Computed values

Crystal	Symmetry	System	Method	Remark	Result
gold (Au)	Fm-3m, No. 225	vacancy-mediated migration of bismuth, on the Au sublattice, in a pair with one Au vacancy	r2SCAN	-	Bader charge on Bi at the saddle point 0.78 e; transition-state bismuth magnetic moment 0 μ_B; defect relaxation volume in the saddle-point configuration 6.7 Å3; minimum Bi-Au distance at the transition state 2.92 angstrom
Bi_Ta substitutional defect in amorphous Ru37Ta37N26	-	avg. over sites	r2SCAN	a learned potential made the glass	Bader charge of Bi 0.19 e; V_Bader(Bi) 22.6 Å3; magnetic moment of the bismuth atom, m(Bi) 0 μ_B; minimum interatomic distance to Bi 2.54 angstrom
dimolybdenum carbide (Mo2C)	Pbcn, No. 60	vacancy-mediated migration of bismuth, on the Mo site, paired with a V_Mo, axes a < c < b	r2SCAN	-	Bader charge on Bi at the saddle point 0.50 e; transition-state bismuth magnetic moment 0 μ_B; defect relaxation volume in the saddle-point configuration 6.7 Å3; minimum Bi-C distance at the transition state 2.36 angstrom; minimum Bi-Mo distance at the transition state 2.95 angstrom